Simulation summary

According to DFT (r2SCAN), HgRu(SO4)2 (P-1) has an electron effective mass for density of states calculations of 7.7 m0, a CB effective density of states at 300 K of 5.4e+20 cm⁻³, an energy separation to the next conduction band of the same spin of 0.21 eV, a hole effective mass mh* of 4.3 m0, an effective hole mass for density of states calculations of 8.0 m0 and an effective density of states in the valence band at 300 K of 5.6e+20 cm⁻³.

At the DFT (r2SCAN) level, TlMnRhSe3 (Cmcm) shows an average Bader volume per Tl atom of 29.4 Å3, an average Bader volume per Mn atom of 12.1 Å3, an average Bader volume per Rh atom of 16.2 Å3 and an average Bader volume per Se atom of 26.5 Å3.

At the DFT (r2SCAN) level, Y7Al2Te2 (yttrium aluminum telluride) (Imm2) shows a mean net atomic charge of Y from Bader analysis of 1.23 e, a mean net atomic charge of Al from Bader analysis of -2.58 e and a mean net atomic charge of Te from Bader analysis of -1.73 e.

According to r2SCAN+rVV10, Cs3LaNd2Se6 (cesium lanthanum neodymium selenide) (C2/m) has a nearest-neighbour Nd–Se distance of 2.98 angstrom, a nearest-neighbour La–Se distance of 3.02 angstrom and a nearest-neighbour Cs–Se distance of 3.58 angstrom.

At the DFT (r2SCAN) level, HfNi2Pd (P4/mmm) shows an ε″ (interband, 3 eV) of 27 and an ε″ (interband, 5 eV) of 8.1.

According to DFT (r2SCAN), Ti3Ta2Co2 intermetallic (C2/m) has a 44 component of the elastic stiffness tensor in Voigt notation of 15.2 GPa, a 55 component of the elastic stiffness tensor in Voigt notation of 56.9 GPa, a 66 component of the elastic stiffness tensor in Voigt notation of 64.1 GPa, a 15 component of the elastic stiffness tensor in Voigt notation of 7.9 GPa, a 25 component of the elastic stiffness tensor in Voigt notation of -6.4 GPa and a 35 component of the elastic stiffness tensor in Voigt notation of -10.3 GPa.

According to r2SCAN+rVV10, PbSn3Se4 (lead tin selenide) (Cmmm) has a color coordinate L* of 83, a CIELAB a* of -2, a CIELAB b* (+ yellow, − blue) of -2 and a C* (CIELAB color) of 2.

At the DFT (r2SCAN) level, Mn3Fe2Ge3 (manganese iron germanide) (P63/mcm) shows a Mn 3d partial density of states at the Fermi level per eV per Mn atom of 0.44, a Fe 3d partial density of states at the Fermi level per eV per Fe atom of 0.67, a Ge 4s partial density of states at the Fermi level per eV per Ge atom of 0.046 and a Ge 4p partial density of states at the Fermi level per eV per Ge atom of 0.16.

At the r2SCAN+rVV10 shifted to the HSE06 gap level, NaLiGaBr3 (sodium lithium gallium bromide) (P21/m) shows a RI (long-wavelength limit) of 1.90, an ε_inf of 3.63, a refractive index n (λ = 589 nm) of 1.97, a long-wavelength Δn of 0.034, a birefringence Δn at 589 nm of 0.040 and an Abbe number of 19.

At the DFT (r2SCAN) level, Sc3MgZn2 intermetallic (P4/mmm) shows an average Bader volume per Sc atom of 14.0 Å3, an average Bader volume per Mg atom of 23.2 Å3 and an average Bader volume per Zn atom of 27.7 Å3.

According to DFT (r2SCAN), LaPt2Ga2 intermetallic (P4/nmm) has a Re(ε) at 633 nm of -6.0 and an ε2 at 633 nm of 13.

At the DFT (r2SCAN) level, Sc4Al3Si (scandium aluminum silicide) (Pmm2) shows a volume-specific absorption cross-section σ_abs/V of a small sphere in H₂O (400–700 nm) of 21 μm²/μm³ and a volume-specific absorption cross-section σ_abs/V of a small sphere in H₂O (700–1350 nm) of 7.7 μm²/μm³.